Tricarbonyl(trimethylenemethane)ruthenium adsorbed on amorphous Si3N4 with 4.3 NH2 and 4.3 NH per nm² (1.16 nm² cell) was studied in r2SCAN+rVV10 (remark: one patch of a glass that a learned potential made; the slab has a lower form), where its minimum H(molecule)–N(surface) distance equals 2.42 Å and its adsorbate net charge from Bader analysis equals -0.03 e.